Simulation summary

When the (010) surface of Ga3As2Sb (Imm2) (12.3 Å film) is calculated with DFT (PBEsol), the mean distance to the nearest neighbour is 2.493 Å, the distance between the film's outermost nuclei is 10.84 Å and the shortest distance between two atoms is 2.465 Å.
We ran DFT (r2SCAN) on a (112̄0)-oriented surface of ordered Sc₀.₅In₀.₅N (P3m1) (8.9 Å thick film) and found that its mean distance to the nearest neighbour is 2.074 Å, its distance between the film's outermost nuclei is 7.122 Å and its shortest distance between two atoms is 2.003 Å.